orthorhombic Ca<sub>2</sub>Al<sub>2</sub>O<sub>5</sub> (calcium aluminum oxide) [Ima2], Na on the Ca site (Na<sub>Ca</sub>), 1 in 8 by AM05 (remark: doubtful: the moment doesn't fit the electron count, so bands are partly filled on this k-mesh) => net μ<sub>spin</sub> per cell 0.778 μ_B, highest spin moment of any atom 0.113 μ_B